fcc Ir(100) surface with one Si adatom per surface cell (118 Å² surface cell) was studied in r²SCAN, where its mean Ir-Si bond length between added atoms and the substrate equals 2.38 Å.